{"compound": "AgCd2AlSe4", "space_group": "P1", "system": "P1 order with 58% unlike pairs", "method": "r2SCAN meta-GGA", "ΔE relative to the Cm configuration [meV per atom]": -11.26}
{"compound": "InScTe₂", "space_group": "R3̄m", "method": "HISS", "average volume per atom [Å^3/atom]": 31.1}
{"compound": "Cl₆Cu₂Mo", "space_group": "R3̄", "method": "rev-vdW-DF2", "average volume per atom [Å^3/atom]": 21.6}
{"compound": "Ti2SiMoC4", "space_group": "P3m1", "method": "r2SCAN+SOC", "density of states within about 0.2 eV of the Fermi energy [states/eV per atom]": 0.265}
{"compound": "Cs₂SiZn", "space_group": "Cmcm", "system": "-3% equibiaxial strain in (001)", "method": "DFT (PBEsol)", "mh* (harmonic average over directions) [m_e]": 0.387, "strain energy [meV per atom]": 6.182, "average in-plane stress (tensile positive) [GPa]": -0.979}
{"compound": "C₁₁H₁₂FIN₄O₃", "space_group": "P1", "system": "at a pressure of 1 GPa", "method": "HSE12s+SOC", "calculated VBM–CBM gap [eV]": 3.77}
{"compound": "Au₂CoNi₃Si₆", "space_group": "P4mm", "method": "M06-SX", "density of states within about 0.4 eV of the Fermi energy [states/eV per atom]": 0.201}
{"compound": "MoO₆Sr₃", "space_group": "C2/m", "system": "at a pressure of 20 GPa", "method": "DFT (PBEsol)", "average volume per atom [Å^3/atom]": 12.7}
{"compound": "SNAS (Al₃NbO₁₄Si₂Sr₃)", "method": "CHGNet 0.3.0+D3(BJ) (machine-learned potential)", "remark": "without LO-TO splitting", "highest Γ-point phonon frequency [cm-1]": 928}
{"compound": "GaAl4N5", "space_group": "I-4", "system": "+3% uniaxial strain along [110], other dimensions held", "method": "DD-r2SCANH", "calculated VBM–CBM gap [eV]": 5.19}
{"compound": "ludlockite As₁₀Fe₄O₂₂Pb", "method": "r2SCAN+rVV10", "remark": "not the ground state", "largest on-site spin moment [μ_B]": 4.084}
{"compound": "Al₆HfSc₂Zr₃", "space_group": "C2", "method": "r2SCAN meta-GGA", "formation energy [eV per atom]": -0.47}
{"compound": "IrZn₃Zr₄", "space_group": "Pmmm", "method": "PET-MAD-S 1.6 (machine-learned potential)", "remark": "doubtful: it relaxed to a cell whose proportions differ from the given one's by over 8%", "minimum optical phonon frequency ω_min at the Γ point (imaginary modes negative) [cm-1]": 34.32}
{"compound": "AgRu₃Ti₈", "space_group": "P4/mmm", "method": "DFT (PBEsol)", "remark": "without LO-TO splitting", "highest Γ-point phonon frequency [cm-1]": 333}
{"compound": "GeSeTe", "space_group": "Immm", "system": "at 3 GPa", "method": "r2SCAN+D3(BJ)", "density of states within about 0.2 eV of the Fermi energy [states/eV per atom]": 0.199}
{"compound": "Ca₂Cl₆Mn", "space_group": "R3̄", "method": "r2SCAN+rVV10", "formation energy [eV per atom]": -2.38}
{"compound": "Au₃Bi₄La₃", "space_group": "I4̄3d", "system": "at a pressure of 1 GPa", "method": "HSE06 hybrid DFT", "average volume per atom [Å^3/atom]": 27.4}
{"compound": "ε-tricobalt nitride", "method": "DFT (PBEsol)", "unit cell dimension a [Å]": 4.465, "lattice parameter c [Å]": 4.273, "crystal density [g/cm^3]": 8.587, "mean nearest-neighbour (NN) spacing [Å]": 1.847, "d_min(N–first shell) [Å]": 1.847, "maximum distance from N to its first-shell neighbors [Å]": 1.847, "observed": "Co3N (hexagonal close-packed): density 7.92 g/cm³"}
{"compound": "MnPd₅", "space_group": "Cmmm", "method": "WC", "magnetic moment [Bohr magnetons per atom]": 0.79}
{"compound": "FrK₂NbO₄", "space_group": "I4̄2m", "system": "shear strain of +4.5% between the [110] and [001] directions", "method": "HSE06 hybrid DFT", "calculated VBM–CBM gap [eV]": 5.07}
{"compound": "HfTe₄Ti", "space_group": "P2/m", "method": "r2SCAN+D3(BJ)", "average volume per atom [Å^3/atom]": 28.9}
{"compound": "AsAu₂Ca₂Sb", "space_group": "P3m1", "system": "+3% equibiaxial strain in (0001)", "method": "MACE-MPA-0 (machine-learned potential)", "strain energy [meV per atom]": 15.98, "average in-plane stress (tensile positive) [GPa]": 3.269}
{"compound": "CuMoZr₆", "space_group": "Pmmm", "method": "DFT (PBEsol)", "θD from the mean sound velocity [K]": 298.1}
{"compound": "Nb3Pd4Si4", "space_group": "Immm", "method": "DFT (PBEsol)", "average volume per atom [Å^3/atom]": 15.0}